Calculated properties

transition-state theory on rev-vdW-DF2//r2SCAN+rVV10 (no better than guessing on published processes) gives the initial uptake of tricarbonyl(cycloheptatriene)molybdenum after the inhibitor ethanol (100 Pa; a layer with a one-molecule gap in each cell wherever it stays) on clean Mo(110) surface versus an a-SiO<sub>2</sub> surface with 4.1 OH groups per nm² (p<sub>precursor</sub> = 10 Pa) (remark: this method missed its lab check on sticking probabilities; first steps on ideal surfaces, not a film's selectivity; one patch of a glass that a learned potential made; the limits are for a further step that takes 1 s or no time; the slab has a lower form; this approach missed its lab check on selectivity; uptake on Mo(110) is rough; uptake on SiO2 may be too low) a lower limit of log10 of the uptake rate on Mo(110) over that on SiO2 (150 °C) of -12.1, a lower limit of log10 of the uptake rate on Mo(110) over that on SiO2 (250 °C) of -10.3, a lower limit of log10 of the uptake rate on Mo(110) over that on SiO2 (350 °C) of -9.0, a upper limit of log10 of the uptake rate on Mo(110) over that on SiO2 (150 °C) of -10.3, a upper limit of log10 of the uptake rate on Mo(110) over that on SiO2 (250 °C) of -6.4 and a upper limit of log10 of the uptake rate on Mo(110) over that on SiO2 (350 °C) of -3.7.